{"formula": "rutile (TiO2)", "case": "pair made of Al replacing Ti and F replacing O, spin-1/2 center with charge -1 and roughly C1 symmetry", "xc": "r2SCAN on HSE06 geometries", "N↑ − N↓ summed over all Al atoms [electrons]": 0.00, "N↑ − N↓ summed over all F atoms [electrons]": 0.00, "N↑ − N↓ summed over all O atoms [electrons]": 0.01, "N↑ − N↓ summed over all Ti atoms [electrons]": 0.99}
{"formula": "Si(001)–SiO2 interface model 3", "case": "O dangling bond (backed by one Si) with Cl in place of the O (charge 0; 5.5 Å into the amorphous SiO2 from the interface; nearest its centre are Cl at 0.0 Å, Si at 2.0 Å and O at 2.9 Å) in a stack", "xc": "PBEsol on HSE06 geometries", "remark": "atoms' shifts narrowly missed their lab check; one small model of the interface", "defect-induced Si 2p core-level binding-energy shift without final-state effects, for an individual atom 2.0 Å from the defect centre [eV]": 0.66, "defect-induced O 1s core-level binding-energy shift without final-state effects, for an individual atom 2.9 Å from the defect centre [eV]": 0.31, "defect-induced ΔE_B(O 1s) (initial state, one atom 3.0 Å from the defect center, lower of 2 distinct values there) [eV]": -0.10, "defect-induced O 1s BE shift without final-state effects (one atom 3.0 Å from the defect center, higher signed value of the 2 site types there) [eV]": 0.30, "defect-induced ΔE_B(O 1s) (initial state, one atom 3.1 Å from the defect center, lower of 2 distinct values there) [eV]": -0.45, "defect-induced O 1s BE shift without final-state effects (one atom 3.1 Å from the defect center, higher signed value of the 2 site types there) [eV]": 0.31}
{"formula": "aqueous-phase deprotonation step [Sn(C2O4)(OH)2(H2O)2] → [Sn(C2O4)(OH)3(H2O)]⁻ + H⁺", "case": "ligand, in any protonation state: oxalate", "xc": "DLPNO-CCSD(T)/CBS//B3LYP-D4 plus ωB97M-V/SMD solvation with no outer waters and a literature proton hydration energy", "remark": "the same calculation in ωB97M-V/SMD missed its lab check; the method's mean absolute error on like measurements is 4.4 log units", "acid ionization constant (pK_a) at 25 °C": 0.2}
{"formula": "the reaction Ti(CH3)Cl3* → TiCl3* + CH3* on Si-terminated C54-TiSi2(111) precovered with 8.8 Si per nm²", "case": "1.36 nm² cell", "xc": "harmonic transition-state theory on RPBE//rev-vdW-DF2", "remark": "may be too fast, as any rise to the separated fragments isn't counted", "log10 γ at 300 °C, γ = reaction probability per gas-surface collision": -13.0}
{"formula": "RuO2", "sg": "#136", "case": "Ar interstitial, ground-state site, Ar next to 7 O and 1 Ru, Ru displaced from lattice positions, reference Ar(g)", "xc": "RPBE on rescaled r2SCAN geometries", "remark": "not checked against measurements; run without spin, though r2SCAN would give the crystal moments; the small cell strains the interstitial, raising its energy", "heat of solution without zero-point correction [eV]": 8.38, "dissolution energy with r2SCAN zero-point correction [eV]": 8.44}
{"formula": "aqueous cleavage of the Si-Si bond of Si(OH)-Si at a corner of a ten-atom cage cut from silicon and capped with H, as on a (111) face (a cluster model of silicon) by water (helped by NH3)", "case": "explicit solvation by 3 extra waters, 1 molar etchant, direct channel, not via an adduct", "xc": "ωB97M-V/SMD//B3LYP-D4", "remark": "this method missed its lab check", "gas-phase electronic term ΔE‡_gas of the Gibbs energy of activation at 25 °C [kJ mol⁻¹]": -21.9, "continuum solvation contribution to the Gibbs energy of activation at 25 °C [kJ mol⁻¹]": 19.1, "ΔZPE‡ at 25 °C [kJ mol⁻¹]": 2.0, "thermal enthalpy component of the free energy barrier at 25 °C [kJ mol⁻¹]": -1.6, "entropic barrier −TΔS‡ at 25 °C [kJ mol⁻¹]": 59.8}
{"formula": "conversion of aqueous [Y(C2H7O7P2)(H2O)6]²⁺ and H2O into [Y(C2H6O7P2)(H2O)7]⁺ and H⁺", "case": "ligand, in any protonation state: 1-hydroxyethane-1,1-diphosphonate", "xc": "ωB97M-V/SMD//B3LYP-D4 with no outer waters and a literature proton hydration energy", "remark": "this method missed its lab check; the method's mean absolute error on like measurements is 4.1 log units", "acid ionization constant (pK_a) at 25 °C": -3.2, "standard Gibbs free energy change for the reaction at 25 °C [kJ mol⁻¹]": -18.4}
{"formula": "amorphous In-Zn oxide (In:Zn = 1:2)", "case": "In atom (with a share of the trapped electrons; neighbours O at 2.07, 2.12, 2.21 and 2.25 Å; nearest metal Zn at 2.87 Å; 2.32 Å from the defect) at an O vacancy holding one H (charge -1; as H on metal; the missing O was bonded to 3 In and 1 Zn; nearest metals In at 2.2 Å, In at 2.2 Å, Zn at 2.3 Å, In at 2.3 Å and In at 3.1 Å)", "xc": "HSE06 ΔSCF on r2SCAN geometries", "remark": "not checked against measurements; a learned potential made the glass; it may ionize in a larger cell; metals trap two of the electrons, and in HSE06 such forms are almost never as stable as charge +1; without the cell's charged background, about 0.2 eV higher per unit of positive charge", "In 3d core-level shift (CLS) from the mean In binding energy in the pristine film [eV]": -0.68}